DFT results

When B2 OsSi is calculated with DFT-PBE (remark: doubtful), the average DOS within approximately ±0.2 eV of the Fermi level is 0.153 states/eV per atom.
We ran DFT-PBE on N5Nb4Ti [I4/mmm, tetragonal] (+1% (100) biaxial strain) (remark: doubtful) and found that its average DOS within approximately ±0.2 eV of the Fermi level is 0.469 states/eV per atom.
We ran DFT-PBE on PtSi4Ti2Zr [Pm, monoclinic] (-1.5% (001) biaxial strain) and found that its average DOS within approximately ±0.2 eV of the Fermi level is 0.539 states/eV per atom.
When RuO2 [P42/mnm] (+2.4% biaxial strain in the (001) plane) is calculated with DFT (r2SCAN), the average DOS within approximately ±0.2 eV of the Fermi level is 0.584 states/eV per atom.
When α-ZrSi [Pnma] (+0.75% biaxial strain in the (010) plane) is calculated with optB88-vdW, the average DOS within approximately ±0.2 eV of the Fermi level is 0.275 states/eV per atom.
We ran DFT (LDA) on AsCaIn [P6_3/mmc, hexagonal] (remark: doubtful) and found that its average DOS within approximately ±0.2 eV of the Fermi level is 0.482 states/eV per atom.
We ran DFT-PBEsol on Cd2LuPt [P4/mmm, tetragonal] (constrained to the LuPtIn2 lattice) and found that its average DOS within approximately ±0.2 eV of the Fermi level is 0.572 states/eV per atom and its ⟨vF⟩ is 6.073 10⁵ m/s.
When N5Ti3VZr [I4mm, tetragonal] is calculated with AM05, the average DOS within approximately ±0.2 eV of the Fermi level is 0.527 states/eV per atom, the spin polarization P close to the Fermi level is 8.01 % and the max. atomic spin moment ms is 0.351 μB.
When In2GaSb3 [P3m1] is calculated with MS2 (remark: doubtful), the average DOS within approximately ±0.2 eV of the Fermi level is 0.018 states/eV per atom.
When MnP-type NiSi [Pnma] is calculated with RPBE, the average DOS within approximately ±0.2 eV of the Fermi level is 0.267 states/eV per atom.
When ScNbP2Cl2 [P-6m2] is calculated with DFT-PBE, the average DOS within approximately ±0.2 eV of the Fermi level is 0.574 states/eV per atom.
We ran rSCAN on CoCuP2Y [I-4m2, tetragonal] (-1.5% [001] uniaxial strain) and found that its average DOS within approximately ±0.2 eV of the Fermi level is 0.327 states/eV per atom.
When SnBi [I-4m2] is calculated with DFT-PBEsol, the average DOS within approximately ±0.2 eV of the Fermi level is 0.534 states/eV per atom and the ⟨vF⟩ is 10.76 10⁵ m/s.
We ran vdW-DF-cx on B2Co3Ni [Fmm2, orthorhombic] and found that its average DOS within approximately ±0.2 eV of the Fermi level is 1.223 states/eV per atom, its spin polarization P close to the Fermi level is -50.45 % and its max. atomic spin moment ms is 0.784 μB.
We ran DFT-PBEsol on GaInMn2Ni4 [R-3m, rhombohedral] (-3.6% [1-100] uniaxial strain) and found that its average DOS within approximately ±0.2 eV of the Fermi level is 0.642 states/eV per atom, its spin polarization P close to the Fermi level is -28.11 %, its max. atomic spin moment ms is 3.338 μB, its strain energy Es is 6.569 meV/atom and its σ_uniaxial (tensile > 0) is -4.609 GPa.
We ran DFT-PBEsol on GaH2Te2Y [Pmm2, orthorhombic] and found that its average DOS within approximately ±0.2 eV of the Fermi level is 0.198 states/eV per atom.
We ran TPSS on BaIn2Si2 [P4mm, tetragonal] (remark: doubtful) and found that its average DOS within approximately ±0.2 eV of the Fermi level is 0.158 states/eV per atom.
When C2N3Zr5 [C2/m, monoclinic] is calculated with DFT-PBEsol, the average DOS within approximately ±0.2 eV of the Fermi level is 0.272 states/eV per atom.
When cubic perovskite BiKO3 [Pm-3m, cubic] is calculated with DFT-PBEsol, the average DOS within approximately ±0.2 eV of the Fermi level is 0.425 states/eV per atom.
We ran DFT (LDA) on Cd2Zr [Fd-3m, cubic] and found that its average DOS within approximately ±0.2 eV of the Fermi level is 1.334 states/eV per atom.
We ran DFT-PBEsol on Ba2HfSe6Ti [P-3m1, trigonal] (+2% [0001] uniaxial strain) and found that its average DOS within approximately ±0.2 eV of the Fermi level is 0.270 states/eV per atom, its strain energy Es is 2.679 meV/atom and its σ_uniaxial (tensile > 0) is 1.736 GPa.
We ran DFT-PBEsol on B3Ga3Sc [R3m, rhombohedral] and found that its average DOS within approximately ±0.2 eV of the Fermi level is 0.356 states/eV per atom.
We ran DFT-PBEsol on Co4Ge4HfTa [Cmmm, orthorhombic] and found that its average DOS within approximately ±0.2 eV of the Fermi level is 0.583 states/eV per atom.
When CrN2Zr [P4/mmm, tetragonal] (+1.5% (001) biaxial strain) is calculated with DFT (r2SCAN), the average DOS within approximately ±0.2 eV of the Fermi level is 0.355 states/eV per atom, the ⟨vF⟩ is 5.475 10⁵ m/s, the spin polarization P close to the Fermi level is 47.87 %, the max. atomic spin moment ms is 3.186 μB, the strain energy Es is 6.965 meV/atom and the average in-plane stress (tensile positive) is 6.678 GPa.
When Mn6AlGaC2 [Fm-3m] (no spin) is calculated with WC, the average DOS within approximately ±0.2 eV of the Fermi level is 1.824 states/eV per atom.
When Ni2OsSi [Fm-3m, cubic] is calculated with AM05, the average DOS within approximately ±0.2 eV of the Fermi level is 1.066 states/eV per atom and the ⟨vF⟩ is 2.031 10⁵ m/s.
We ran optB86b-vdW on Si4Ta3Zr [Pm, monoclinic] and found that its average DOS within approximately ±0.2 eV of the Fermi level is 0.536 states/eV per atom.
When FeMgO2 [R-3m, rhombohedral] (+1.6% biaxial strain parallel to (0001), zero out-of-plane strain) is calculated with DFT-PBE, the average DOS within approximately ±0.2 eV of the Fermi level is 0.462 states/eV per atom, the ⟨vF⟩ is 2.006 10⁵ m/s, the spin polarization P close to the Fermi level is -100 % and the max. atomic spin moment ms is 3.560 μB.
We ran rev-vdW-DF2 on CN4Nb4Zr [R3m, rhombohedral] (under 7.5 GPa) and found that its average DOS within approximately ±0.2 eV of the Fermi level is 0.440 states/eV per atom.
We ran DFT (r2SCAN) on FeGe2Mn [P2_1, monoclinic] (-0.8% [100] uniaxial strain) and found that its average DOS within approximately ±0.2 eV of the Fermi level is 0.506 states/eV per atom, its spin polarization P close to the Fermi level is -7.87 % and its max. atomic spin moment ms is 2.697 μB.
We ran rSCAN on K2PdF4 [I4/mmm] and found that its average DOS within approximately ±0.2 eV of the Fermi level is 0.249 states/eV per atom.
We ran revPBE on Mg2Pt [Fm-3m, cubic] and found that its average DOS within approximately ±0.2 eV of the Fermi level is 0.301 states/eV per atom, its ⟨vF⟩ is 9.574 10⁵ m/s, its shear modulus (VRH average) is 24.70 GPa, its VRH-averaged elastic modulus E is 65.83 GPa, its stiffness matrix element C11 is 104.5 GPa and its stiffness matrix element C12 is 45.91 GPa.